DFT results

compound  system  functional  ¹³C hyperfine A-tensor eigenvalue closest to zero [MHz]  A(¹³C) principal value (second largest in magnitude) [MHz]  ¹³C hyperfine tensor eigenvalue with the largest absolute value [MHz]  core-polarization correction to the ¹³C Fermi-contact hyperfine coupling [MHz]
4H-silicon carbide  V_Si-Cl_C associate, 4H polytype, charge +1, spin 1, on the hexagonal site of Si and the quasi-cubic site of C, about Cs symmetry, nucleus: C with 3 Si at 1.82 to 1.83 Å, 3.33 Å from the atom with the most spin  HSE06  36.7  37.8  94.7  -21.8